{"formula": "Ga2InN3", "sg": "P3m1", "case": "Sn atom occupying an In lattice site (site 1 of 2), 1 out of 6", "xc": "DFT-PBE", "remark": "doubtful: it includes the strain energy of another functional's geometry", "energy of substitution [eV]": 0.62}
{"formula": "InGa2As2Sb", "sg": "Cm", "case": "Zn substituting for Ga, under -1% of biaxial strain in the (001) plane (on the ordered crystal's own axes), 1 in 10", "xc": "DFT-PBEsol", "energy of substitution [eV]": 0.30}
{"formula": "antifluorite magnesium stannide", "sg": "Fm-3m", "case": "(1 1 1) surface plane, film 7.8 angstroms in thickness", "xc": "DFT-PBEsol", "E_vac − E_CBM [eV]": 3.11}
{"formula": "Zn2MgO3", "sg": "Imm2", "case": "(0 1 0) surface plane, film 19.4 angstroms in thickness", "xc": "DFT-PBE", "E_vac − E_CBM [eV]": 4.58}
{"formula": "hcp osmium", "case": "Ag on a lattice site, doped with 2.78% silver and biaxially strained by +1.5% in the (0001) plane", "xc": "DFT-PBE", "density of electronic states g(E) within roughly 0.4 eV on either side of the Fermi level [states/eV per atom]": 0.587}
{"formula": "Mg4LaSi3", "sg": "P4/mmm", "case": "Sb atom occupying a Si lattice site (8-fold site), 1 out of 12", "xc": "DFT-PBEsol", "density of electronic states g(E) within roughly 0.4 eV on either side of the Fermi level [states/eV per atom]": 0.338}
{"formula": "boron nitride", "sg": "Fmm2", "case": "nanosheet, 1L", "xc": "DFT-HSE06", "E_vac − E_CBM [eV]": 1.00, "measured": "BN (cubic, F-43m): electron affinity = -0.3 eV"}
{"formula": "Sb4Se3Te3", "sg": "Pm", "xc": "PET-OMat-S+D3(BJ) (machine-learned potential)", "lowest q = 0 optical phonon frequency ν_opt (minus sign if imaginary) [cm-1]": 13.98}
{"formula": "Al3AsSb2", "sg": "P3m1", "case": "(11-20) surface plane, film 4.2 angstroms in thickness", "xc": "DFT-PBEsol", "calculated VBM–CBM gap [eV]": 1.52}
{"formula": "gamma-lithium aluminum oxide", "case": "(0 0 1) surface plane, film 14.1 angstroms in thickness", "xc": "DFT-HSE06", "E_vac − E_CBM [eV]": 1.98}
{"formula": "niobium monocarbide", "sg": "F-43m", "case": "Al atom occupying a Nb lattice site, 1 out of 16", "xc": "TPSS", "density of electronic states g(E) within roughly 0.4 eV on either side of the Fermi level [states/eV per atom]": 0.470}
{"formula": "Nb2TiTaO8", "sg": "Pmmm", "xc": "DFT-r2SCAN", "total magnetic moment per atom [Bohr magnetons per atom]": 0.10}
{"formula": "MnP-type nickel germanide", "case": "(0 1 0) surface plane, film 5.1 angstroms in thickness", "xc": "DFT-PBEsol", "work function Φ [eV]": 4.56}
{"formula": "TiMo", "sg": "Cmmm", "case": "(100) surface, 6.3 Å film", "xc": "DFT-PBE", "work function Φ [eV]": 3.66}
{"formula": "GeAsSe", "sg": "Pnna", "case": "nanosheet, 3-layer-thick film", "xc": "r2SCAN+D3(BJ)", "E_vac − E_CBM [eV]": 3.80}
{"formula": "ReWS3Te", "sg": "P21/m", "case": "Cl atom occupying a S lattice site (site 3 of 3), 1 out of 12", "xc": "r2SCAN+rVV10", "unit-cell edge length a [Å]": 5.605, "b-axis lattice constant [Å]": 3.203, "lattice constant c [Å]": 13.34, "average distance from the impurity site to the 3 nearest atoms [Å]": 2.778, "volume change per atom [%]": -0.067}
{"formula": "δ-titanium mononitride", "case": "(0 0 1) surface plane, film 10.5 angstroms in thickness", "xc": "WC", "density of electronic states g(E) within roughly 0.2 eV on either side of the Fermi level [states/eV per atom]": 0.414}
{"formula": "2H-lead(II) iodide", "sg": "P-3m1", "case": "nanosheet, 2-layer-thick film", "xc": "PBE+D3(BJ)", "electron effective mass [m0]": 0.26}
{"formula": "LaBr2Cl", "sg": "Pm", "xc": "DFT-PBEsol", "E_f [eV per atom]": -2.30}
{"formula": "MoSTe", "sg": "R3m", "xc": "PBE+D3(BJ)", "reciprocal of the direction-averaged inverse hole effective mass [m0]": 0.853}
{"formula": "Cu2Co", "sg": "P-3m1", "case": "(0001) surface plane, film 12.7 angstroms in thickness", "xc": "DFT-PBE", "total magnetic moment per atom [Bohr magnetons per atom]": 0.53}
{"formula": "AuTlP2", "sg": "R3m", "xc": "DFT-PBEsol", "E_f [eV per atom]": 0.28}
{"formula": "TiHfS4", "sg": "P2/m", "xc": "DFT-r2SCAN", "remark": "doubtful: it includes the strain energy of another functional's geometry", "E_f [eV per atom]": -1.65}
{"formula": "Al2InScN4", "sg": "R-3m", "case": "(11-20) surface plane, film 7.7 angstroms in thickness", "xc": "PET-MAD-S 1.6+D3(BJ) (machine-learned potential)", "surface energy σ [J/m^2]": 2.95}